Computed values

Q: What does GGA-PBEsol give for Fe₂Mn (space group Cmme)?
A: The formation enthalpy is 0.04 eV per atom.